Simulation summary

When the gas-phase dissociative electron attachment e⁻ + SbHMe → SbMe⁻ + H is calculated with CCSD(T)//ωB97X-D3(BJ) (remark: not checked against measurements), the thermodynamic threshold energy at 0 K is 1.58 eV. We ran vdW-DF2 on C2H6 on clean RuAl(110) (adsorbed as the whole molecule, 1.00 per square nanometre) (remark: the same calculation in r2SCAN+rVV10 missed its lab check) and found that its adsorbate binding energy E_b (more negative = stronger binding) is -0.26 eV.